| Crystal | Space group | Case | experimental value | Functional | Result |
|---|---|---|---|---|---|
| hexagonal zirconium dichloride (ZrCl2) | P6_3/mmc | - | ZrCl2 (phase not stated): formation enthalpy = -120 kcal/mol (single crystal, 298.15 K) | GGA-PBE | energy of formation -1.7 eV/atom |
| tetragonal chromium tin fluoride (CrSnF4) | I4/mcm | start: HSE06 | - | G0W0 from HSE06 | band gap by G0W0 from HSE06 4.49 eV; least direct gap within one spin by G0W0 from HSE06 4.79 eV; splitting of the conduction edge between the spins by G0W0 from HSE06 0.31 eV; splitting of the valence edge between the spins by G0W0 from HSE06 0.97 eV |
| CrSbO3 | R-3 | - | - | r²SCAN | energy of formation -1.9 eV/atom |
| rhombohedral cesium gold arsenide (Cs3Au3As2) | R-3m | - | - | GGA-PBE | energy above competing phases -129 meV/atom |
| half-Heusler LiMgP | F-43m | - | - | DD-r2SCANH | excess of the least direct gap over the band gap by DD-r2SCANH 1.29 eV |
| tetragonal CsNa2BP2 | I4/mmm | - | - | r²SCAN | volume 27 Å³/atom |
| rhombohedral lutetium(III) bromide (LuBr3) | R-3 | - | - | r2SCAN+D4 | net moment 0.0 μB/atom |
| YSbF8 | P2/m | - | - | GGA-PBE | density 2.65 g/cm³; energy above competing phases 10 meV/atom; cohesive energy 4.57 eV/atom |